## GaBPSb (space group R3m, rhombohedral)
DFT (PBE) results
hole effective mass m_h* harmonically averaged over directions: 0.190 mₑ
polycrystalline shear modulus in the Voigt-Reuss-Hill approximation: 61.73 GPa
modulus of elasticity (Hill average): 148.2 GPa
second-order elastic constant C11: 175.9 GPa
second-order elastic constant C12: 39.72 GPa

## Na3Ag2Cl5 (space group C2/m)
DFT (PBE) results
remark: doubtful
hole effective mass m_h* harmonically averaged over directions: 2.453 mₑ

## GeBi3SbTe7 (space group P3m1), +1.2% biaxial strain in the (0001) plane
GLLB-SC results
hole effective mass m_h* harmonically averaged over directions: 0.158 mₑ

## SrCa₂F₆ (space group P3̄m1, trigonal)
r2SCAN meta-GGA results
hole effective mass m_h* harmonically averaged over directions: 2.516 mₑ

## MgZn₂O₃ (space group Cmc2₁, orthorhombic), +3% biaxial strain in the (001) plane, other dimensions held
DFT (PBEsol) results
remark: doubtful: the differences between the cells may be largely numerical noise or rounding
hole effective mass m_h* harmonically averaged over directions: 0.712 mₑ

## Ga₃Al₂P₃As₂ (space group R3m, rhombohedral), +4.5% shear strain between [0001] and [1-100]
DFT (PBEsol) results
hole effective mass m_h* harmonically averaged over directions: 0.225 mₑ
strain energy: 5.287 meV atom⁻¹
shear stress: 1.750 GPa

## 4H-SiC (space group P63mc), +2% biaxial strain in the (0001) plane
DFT (PBE) results
hole effective mass m_h* harmonically averaged over directions: 0.510 mₑ
strain energy: 14.43 meV atom⁻¹
average in-plane stress (σ_xx + σ_yy)/2 (tensile > 0): 10.66 GPa
lab value: unstrained SiC (4H, P63mc): hole mass 1 m_e (density-of-states)

## YAl3O6 (space group R3)
SCAN results
remark: doubtful
hole effective mass m_h* harmonically averaged over directions: 1.097 mₑ

## Sr2Br3I (space group P-6m2), +1.5% biaxial strain in the (10-10) plane
GLLB-SC results
hole effective mass m_h* harmonically averaged over directions: 3.024 mₑ

## CsAgF₂ (space group R3̄m, rhombohedral)
r²SCAN+D3(BJ) results
remark: doubtful
hole effective mass m_h* harmonically averaged over directions: 2.843 mₑ

## LaScO3 (space group P3m1), at 16 GPa
mBJ results
remark: doubtful
hole effective mass m_h* harmonically averaged over directions: 1.443 mₑ

## germanium monosulfide, atomically thin sheet
DFT (PBE) results
remark: doubtful
hole effective mass m_h* harmonically averaged over directions: 0.808 mₑ

## SrSnBr₄ (space group P4/nmm, tetragonal), at 3 GPa
r²SCAN+rVV10 results
hole effective mass m_h* harmonically averaged over directions: 0.853 mₑ

## Mg₄ZnCdO₆ (space group Pm, monoclinic), -0.5% biaxial strain in the (001) plane
r2SCAN meta-GGA results
remark: doubtful
hole effective mass m_h* harmonically averaged over directions: 1.578 mₑ

## Mg₂ZnO₃ (space group P3̄m1, trigonal), +1.6% uniaxial strain along [1-100]
DFT (PBE) results
hole effective mass m_h* harmonically averaged over directions: 1.126 mₑ
strain energy: 1.744 meV atom⁻¹
stress along the uniaxial loading direction (positive for tension): 3.706 GPa

## ordered In₀.₂₅Ga₀.₇₅N (space group Pm, monoclinic)
DFT (PBEsol) results
hole effective mass m_h* harmonically averaged over directions: 0.336 mₑ